Al4SiC4 (space group #186), uniaxially strained by +2.25% along [11-20], zero transverse strain / r²SCAN+D3(BJ)-ATM / strain energy Es: 6.494 meV/atom / stress along the uniaxial loading direction (positive for tension): 8.130 GPa